First-principles data

Formula; Case; Method; Remark; Result
the reaction Ru(C2H5)Cp(CO)2* → Ru(cyclo[CCHCHCHCH])(C2H5)(CO)2* + H* on Ru(0001); -; optB88-vdW//rev-vdW-DF2; "this method puts whole depositions too far uphill; a ligand is bound by another atom than usual"; reaction energy with each species adsorbed separately -1.45 eV
bond scission of adsorbed CHCHCHCHCHCC that gives CCHCHCHCHCC* and H* on molybdenum (110); -; rev-vdW-DF2; not checked against measurements; reaction energy with each species adsorbed separately -0.34 eV
amorphous SiO₂ surface with an OH density of 4.1 nm⁻²; "reaction O-H* + Zr(NMe2)4 → O-Zr(NMe2)3* + HNMe2 (Zr(NMe2)4 = tetrakis(dimethylamido)zirconium) at a full inhibitor layer of acetic acid (bound by AcOH + OH* → C2H3O2* + H2O; 3.4 per nm²), less one molecule per cell,, 1.45 nm² surface unit cell"; optB88-vdW//r²SCAN+rVV10; "not checked against measurements; one patch of a glass that a learned potential made; the slab has a lower form"; "reaction energy before product desorption, relative to the separated reactants -2.67 eV; ΔE, separated reactants → separated products -1.68 eV"